We ran RPA@r2SCAN on ordered Mg0.5Zn0.5CN2 (#10) and found that its ΔE_mix vs. R-3m MgCN2 and R-3m ZnCN2 is -0.769 meV per atom.